the gas-phase abstraction Cu(Me-amd) + Cl → Cu(CH3NC(CH3)NCH2) + HCl, Me-amd: N,N'-dimethylacetamidinate by transition-state theory with Eckart tunneling on ωB97M-V//ωB97X-D3(BJ) (remark: not checked against measurements; in ωB97M-V at 300 °C it's limited by collisions, so only an upper bound; overstated, as the saddle lies below the reactants; the pair may be trapped as a complex) -> common logarithm of the high-pressure limiting rate coefficient in cm³ molecule⁻¹ s⁻¹ at 100 °C -9.4, common logarithm of the high-pressure limiting rate coefficient in cm³ molecule⁻¹ s⁻¹ at 200 °C -9.3, common logarithm of the high-pressure limiting rate coefficient in cm³ molecule⁻¹ s⁻¹ at 300 °C -9.3, common logarithm of the high-pressure limiting rate coefficient in cm³ molecule⁻¹ s⁻¹ at 400 °C -9.3
cubic La2O3 in Ia-3, P on La's site, on the 8a site with 6 O neighbours at a mean 2.45 Å by DD-RSH-CAM (remark: r2SCAN misplaces the host's 4f levels; the host's gap may be too wide) -> (+2/0) transition level above the valence band 4.44 eV, (+2/0) transition level below the conduction band 1.77 eV
Cl-terminated Si(100)-(2×1) (one Cl per dimer atom), etch step (*Si)2(*SiCl)SiCl + CF3(g) → (*Si)2SiCl(CF3) + *SiCl• (CF3• breaking the Si-Si dimer bond), 1.18 nm² cell by RPBE//r²SCAN+rVV10 (remark: r2SCAN+rVV10 missed its lab check on barriers; a lower path may exist; semilocal DFT tends to lower or remove radicals' barriers) -> E(TS) − E(adsorbed reactants) 1.32 eV, saddle-point energy relative to the separated-reactant asymptote 1.41 eV, reverse barrier height 0.57 eV, overall activation energy (maximum energy increase from any state to any subsequent state) 1.41 eV
reaction [TeO(OH)$_{2}$(H$_{2}$O)$_{2}$] + H$_{2}$O$_{2}$ ⇌ [Te(HO$_{2}$)(OH)$_{3}$(H$_{2}$O)] + H$_{2}$O in aqueous solution, ligand, in any protonation state: peroxide by r²SCAN-D4/SMD//B3LYP-D4 with 12 explicit outer waters (remark: not checked against measurements, and ωB97M-V/SMD's mean absolute error on binding constants is 2.5 log units) -> log K at 25 °C 0.5
gas-phase conversion of VCl$_{4}$ to V(SiCl$_{3}$)Cl$_{3}$ via silylation by SiHCl$_{3}$ with release of HCl by transition-state theory with Eckart tunneling on ωB97M-V//ωB97X-D3(BJ) (remark: not checked against measurements; spin-contaminated) -> log10 of the fraction of collisions leading to reaction at 100 °C (high-pressure limit) -29.3, log10 of the fraction of collisions leading to reaction at 200 °C (high-pressure limit) -24.1, log10 of the fraction of collisions leading to reaction at 300 °C (high-pressure limit) -20.7, log10 of the fraction of collisions leading to reaction at 400 °C (high-pressure limit) -18.3
unmodified α-Al$_{2}$O$_{3}$(0001) surface, ligand transfer O* + COF2 → O-COF* + F*, which hands F to a top Al atom (originally bonded to 3 O), 1.37 nm² cell by rev-vdW-DF2//r²SCAN+rVV10 (remark: not checked against measurements) -> adsorption energy E$_{ads}$ prior to reaction, with negative values for exothermic adsorption -1.08 eV, energy of the product relative to the separated reactants -2.09 eV, best-site reaction energy, ΔE$_{r}$, with the separated reactants as the zero of energy -2.71 eV
diamond-cubic Ge in Fd-3m, Bi on Ge's site next to S on Ge's site, at the measured lattice, charge +1, C3v symmetry, atom: the defect's S, with 3 Ge as neighbours by r2SCAN -> highest local vibrational mode (LVM) frequency with only this atom allowed to move 261 cm-1, Einstein wavenumber along the intermediate principal axis (all other atoms fixed) 260 cm-1, Einstein-oscillator wavenumber ν̃_E for one atom vibrating along its axis of smallest force constant in an otherwise rigid lattice 173 cm-1, Einstein frequency along the stiffest axis (all other atoms fixed, 64-site supercell, single k-point) 265 cm-1
cubic rocksalt (B1) AlN with magnesium and tungsten substituting 6.25% and 2.08% of the cations, respectively, stress-free, one quasi-random Al44Mg3WN48 cell by LDA (remark: not checked against measurements) -> lattice parameter a 4.036 Å